Within HSE06, an O vacancy–SH complex near the amorphous SiO2/amorphous InGaZnO4 interface (model 2) (d_int = 1.2 Å (in a-InGaZnO4, from interface #1)) (remark: one site in one model; shallow levels aren't counted; the passivant doesn't stay bonded at the defect; includes a wider rearrangement of the stack) is found to have a stable charge q between the valence and conduction band edges of a-InGaZnO4 of 1 e.